1. Hf2Si (space group I4/mcm), Mg_Si, substitution level 1/8: DFT (r2SCAN) energy of substitution 3.65 eV
2. Ni3PtY2Si4 (space group P-4m2), neutral Pt_Si (site 1 of 3), 30-atom simulation cell, with respect to the elemental phases: hybrid DFT (HSE06) (remark: doubtful: it includes the strain energy of another functional's geometry) E_f 0.85 eV
3. W3GeSi5 (space group Fmm2), neutral Ge_W (next to 3 Ge and 7 Si), 27-atom simulation cell, with respect to the elemental phases: optB86b-vdW (remark: doubtful: it includes the strain energy of another functional's geometry) E_f 4.65 eV
4. Nb4BaO6 (space group Cmmm), P_O (4-fold site), substitution level 1/18: DFT (PBEsol) density of states within about 0.4 eV of the Fermi energy 0.308 states/eV per atom